Simulation summary

CH3N(CH3)NH* → N(CH3)2* + NH* on Hf/N-terminated HfN(100)
functional: RPBE//rev-vdW-DF2
activation barrier relative to the adsorbed reactant: 0.74 eV

a-InGaO (In:Ga = 1:5), Ga atom (neighbours O at 1.81, 1.83, 1.83 and 1.88 Å; nearest metal Ga at 2.99 Å; 2.67 Å from the defect) at interstitial H (charge +1; as a hydroxyl; nearest metals Ga at 2.4 Å, Ga at 2.5 Å, Ga at 2.7 Å, Ga at 2.7 Å and In at 3.5 Å)
functional: LAK on r2SCAN geometries
remark: such values missed their lab check; a learned potential made the glass; includes a lasting rearrangement of the glass
⁷¹Ga quadrupole coupling constant (C_Q): 10.7 MHz
EFG tensor asymmetry: 0.85

polar orthorhombic (Pca21) ZrO2 with Ge on 3.12% of the cation sites and Ce on 3.12% of the cation sites, stress-free, one quasi-random Zr30GeCeO64 cell
functional: r²SCAN
remark: not checked against measurements
lattice parameter a: 5.305 Å
b-axis lattice constant: 5.075 Å
lattice parameter c: 5.105 Å

As-doped layered hexagonal AlN, held flat, with As on 4.17% of anion sites, stress-free, Al48N46As2 cell
functional: r²SCAN
remark: not checked against measurements
lattice parameter a: 3.366 Å
lattice parameter c: 4.129 Å

clean, distorted cubic TaN(100) surface, surface Ta atom (bonded to 5 N, and to Cl of the adsorbate; 0.6 Å below the adsorbate-free surface's top heavy atom; one of 2 alike) beside intact adsorbed BCl3, coverage 0.65 per nm²
functional: PBEsol ΔSCF on r2SCAN+rVV10 geometries
remark: its lab check passed, but had no case like this; the thin slab distorts; the surface is metastable, as it has a lower form; the slab is probably too thin, so it may be 0.4 eV off; a bond of the surface opens
Ta 4f7/2 CLS relative to the substrate component: -0.18 eV

diamond-cubic germanium, substitutional silicon atom paired with a substitutional nitrogen atom, in its lowest form at each charge
functional: r²SCAN
ΔV_rel (q = -1, E_F = E_V): -23.2 Å^3
Ω_rel for q = -1 with E_F at the conduction-band minimum: -30.7 Å^3
minimum dE_f/dε over defect orientations for biaxial tensile strain in the (001) plane, q = -1, E_F at the VBM: 118 meV/%
largest (most positive) strain derivative of the formation energy among defect orientations, (001) biaxial tension, charge state -1, Fermi level at the valence band maximum: 144 meV/%
strain derivative of the defect formation energy for uniaxial stress along [110] (tensile strain positive), charge state -1, E_F at the VBM, minimum over defect orientations: -11 meV/%
max ∂E_form/∂ε for [110] uniaxial stress, tension positive, maximum taken over orientations, charge state q = -1, ε_F = VBM: 135 meV/%

gaseous Fe(CO)3(SMe2), name: tricarbonyl(dimethyl sulfide)iron
functional: binary-encounter-Bethe (BEB) theory on G0W0 levels//ωB97X-D3(BJ)
remark: not checked against measurements; a ground state's spin is unsure
maximum total electron ionization cross section σ_max: 23.7 Å²
electron energy at the peak of the ionisation cross section: 86 eV

Al vacancy near the interface of pseudomorphic Al0.25Ga0.75N on GaN(0001), 4.2 Å into the Al0.25Ga0.75N from interface 1, the Ga face, (0001), of GaN against Al0.25Ga0.75N, at a site bonded to 4 N
functional: r²SCAN
remark: one site in one model; the defect moves or rebonds away from this site; the same calculation in HSE06 missed its lab check
defect transition level (+3/+2) above E_V of GaN: 0.35 eV
defect transition level (+2/0) above E_V of GaN: 0.06 eV

perfect crystal of fluorite NiSi2, pulled normal to (111) at 0 K with the lateral lattice held and no shear, in its smallest cell, which allows no slip, tension positive
functional: r²SCAN
tensile stress at 0% strain: 0.0 GPa
tensile stress at 3% strain: 7.6 GPa
tensile stress at 6% strain: 13.0 GPa
tensile stress at 9% strain: 17.1 GPa
tensile stress at 12% strain: 20.4 GPa
tensile stress at 15% strain: 22.5 GPa

gallium oxide (Ga2O3) (C2/m, monoclinic), (010) cleavage, β-gallia-type structure, axes b < c < a, β = 104°, cut between atomic planes 1.52 Å apart, with Ga and O outermost on both sides
functional: r²SCAN
decohesion energy without relaxation at a separation of 0.15 Å beyond the equilibrium interplanar spacing: 0.200 J/m2
decohesion energy without relaxation at a separation of 0.3 Å beyond the equilibrium interplanar spacing: 0.665 J/m2
decohesion energy without relaxation at a separation of 0.45 Å beyond the equilibrium interplanar spacing: 1.237 J/m2
decohesion energy without relaxation at a separation of 0.6 Å beyond the equilibrium interplanar spacing: 1.820 J/m2
decohesion energy without relaxation at a separation of 0.8 Å beyond the equilibrium interplanar spacing: 2.530 J/m2
decohesion energy without relaxation at a separation of 1.05 Å beyond the equilibrium interplanar spacing: 3.249 J/m2

transition state for oxygen diffusion into stepped rhodium(211), the most weakly bound atom of an adsorbed layer of 5.6 O atoms/nm² (4 per cell), with the others left on the surface, between its most stable site on the surface and that up to 2.15 Å deep
functional: rev-vdW-DF2
signed vertical distance of O above the clean slab's top atoms: -2.15 Å
distance from the oxygen atom to its nearest rhodium neighbor: 1.95 Å
minimum separation between this O and the remaining O adatoms: 3.91 Å
O Bader charge: -0.85 e

C on Ga's site with added H near the interface of Si3N4 on the polar faces of GaN, 0.5 Å into the GaN from interface 1, the Ga face, (0001), of GaN against Si3N4
functional: HISS
remark: one site in one model; a metastable level in HSE06; includes a wider rearrangement of the stack; the same calculation in HSE06 missed its lab check
defect transition level (+2/+1) above E_V of GaN: 2.45 eV
defect transition level (+1/0) above E_V of GaN: 2.78 eV

amorphous In-Ga-Zn-O (In:Ga:Zn = 2:1:3), Zn atom (bonded to 4 O; 2.93 Å from the defect) at an O vacancy holding one H (charge +1; as H on metal; the missing O was bonded to 4 In; nearest metals In at 2.1 Å, In at 2.2 Å, In at 2.4 Å, In at 2.7 Å and Zn at 3.0 Å)
functional: r²SCAN
remark: not checked against measurements; a learned potential made the glass; without the cell's charged background, about 0.2 eV higher per unit of positive charge; with the core hole its sign may differ
ΔE_B(Zn 1s, initial state) with respect to the pristine-film Zn average: -0.18 eV
Zn 1s binding energy shift in the initial-state approximation, relative to the same atom without the defect: 0.02 eV

bare monoclinic-phase HfO2(-111), reaction AlMe2Cl → AlMeCl* + Me* (dissociative adsorption), 1.31 nm² cell
functional: HSE06-D3(BJ)//r2SCAN+rVV10
computed thin-slab band gap including surface states before the reaction: 5.62 eV
energy of the slab's highest occupied state with respect to vacuum prior to reaction: -7.55 eV
vacuum-referenced LUMO level of the slab prior to the reaction: -1.94 eV

SiH4* → SiH3* + H* step on Si-terminated CoSi2(111) at a CH2CHCH2 precoverage of 6.3 nm⁻², 1.12 nm² cell
functional: optB88-vdW//rev-vdW-DF2
remark: the same calculation in rev-vdW-DF2 missed its lab check on clean surfaces' barriers; the surface itself rearranges; the barrier may be too high, as the path starts above the reactants' lowest state; the layer rearranges into a higher form than its reference, and a lower one may exist; the search may have missed a lower arrangement of the layer; the barrier may be too low, as DFT didn't follow the whole path
activation barrier relative to the adsorbed reactant: 2.31 eV

reaction Ti(C6H6)2* → Ti(cyclo[CCHCHCHCHCH])(C6H6)* + H* on N/Ti-terminated TiN(100)
functional: rev-vdW-DF2
remark: this method puts whole depositions too far uphill
reaction energy at infinite separation of the adsorbed species: 0.05 eV